Calculations on ZrCo4Ge2 [P42/mnm] with PBEsol yield a bulk modulus of 204 GPa.
With r2SCAN, we obtain for CrFe7Be15Si [R3m] a largest atomic moment of 2.55 μB, a magnetisation of 0.91 T, a size of the spin polarisation at Fermi level of 47 % and a lead of parallel spins over the best other order of 26 meV per magnetic atom.
Calculations on Ag2MnV3Se2S6 [R3m] with r2SCAN+rVV10 yield a volume of 19.2 Å³ per atom.
Calculations on WRh3As5 [P-6m2] with r2SCAN+rVV10 yield a calculated band gap of 0.00 eV.
With r2SCAN+rVV10, we obtain for C4Sb [C2/m] a density of 3.65 g/cm³ and a cohesive energy of 6.35 eV/atom.
With r2SCAN, we obtain for Ti13Mn5Cu6O4 [C2/m] a volume of 13.0 Å³ per atom.
Calculations on RbTi2As2 [I4/mmm] with r2SCAN yield a net magnetic moment of 0.00 μB per atom.
With r2SCAN+rVV10, we obtain for AgSc2O2(PO4) [P21/c] a volume of 11.9 Å³ per atom.
With r2SCAN, we obtain for W4MoSi [P4/nmm] a bulk modulus of 293 GPa.
With r2SCAN+rVV10, we obtain for VCu2Bi [P42/mmc] a volume of 16.2 Å³ per atom.
Calculations on NaMoRe2O6 [P-1] (no spin) with r2SCAN yield a calculated band gap of 0.00 eV.
Calculations on Cu4VO4 [P21/c] with r2SCAN+U (remark: the magnetic order is undecided) yield a net magnetic moment of 0.11 μB per atom.
Calculations on a (2 1 0)-oriented surface of V6InSn [Pm-3] with PBEsol yield a surface energy of 2.11 J/m².
Calculations on a (0 1 0)-oriented surface of KTlBr4 [P212121] with r2SCAN+rVV10 yield a surface energy of 0.23 J/m².
With r2SCAN+rVV10, we obtain for SnS(P2S6) [P1] a density of 2.90 g/cm³, an energy above competing phases of 5 meV/atom and a cohesive energy of 3.54 eV/atom.
With r2SCAN+rVV10, we obtain for Ge3MoN4 [P-1] a net magnetic moment of 0.00 μB per atom.